Simulation summary

formula; symmetry; functional; result
SrPdN; P4/mmm; r2SCAN; average volume per atom 18.9 Å^3/atom
BaGe4; I4/mmm; r2SCAN; magnetic moment 0.00 μB/atom
Sr2As; I4/mmm; phonons alone in PBEsol, at 300 K; electronic mean free path ℓ at T = 300 K 8.4 nm
SnGeS3; Cc; r²SCAN+rVV10; εs 11.1
Sb2(AsO4)(PO4); Pm; r2SCAN; "highest hole effective mass in any crystal direction 3.68 m₀; splitting between the top two valence bands at the VBM 0.26 eV; minimum interband spacing to the next-higher band over near-edge electron states 0.69 eV; minimum splitting between the top two valence bands near the VBM 0.22 eV; energy separation between the CBM and the opposite-spin conduction band edge 0.00 eV; energy separation between the VBM and the opposite-spin valence band edge 0.00 eV"
Hg3Ga2Te5Br2; C2; r²SCAN with spin-orbit coupling; bandgap computed using r2SCAN with SOC 1.26 eV
LiGa2Te2Cl3; Imm2; r2SCAN; magnetic moment 0.00 μB/atom
RbK2TbCl6; R3; r2SCAN; average volume per atom 33.6 Å^3/atom
LaPdP; P6_3/mmc; r2SCAN; formation energy -1.44 eV per atom
BaCu2As2; I4/mmm; r2SCAN; "minimum plasma frequency over polarization directions 3.37 eV; planar-surface αs 49 %; plasmonic quality factor −ε1/ε2 at 555 nm 0.00; 555 nm reflectivity 34 %; visible light transmittance of a film 10 nm thick 62 %; reflectance difference between polarizations at 555 nm 45 points"
TaWTe4; Pmn2_1; rev-vdW-DF2; average volume per atom 26.0 Å^3/atom
LaAl2Si2; P-3m1; PBEsol, quasi-harmonic to first order; "direction-averaged linear CTE at 300 K from PBEsol 9.9 10⁻⁶/K; average linear thermal expansion coefficient from 300 to 1000 K calculated with PBEsol 10.9 10⁻⁶/K; GGA-PBEsol mean Grüneisen coefficient at 300 K 1.31"